DFT-PBEsol run on HfO2 (P4_2/nmc) finished: energy relative to the Pca21 structure = 25.02 meV/atom